Simulation summary

We ran HSE06 on Zr4N3 (I4/mmm) and found that its N(E) within ~0.2 eV of EF is 0.376 states/eV per atom. When a (100) film of LaZn2GaAl (about 10 Å thick ({100} on the underlying tetragonal axes), with Pb for the outermost Al) is calculated with r²SCAN, the N(E) within ~0.2 eV of EF is 0.457 states/eV per atom.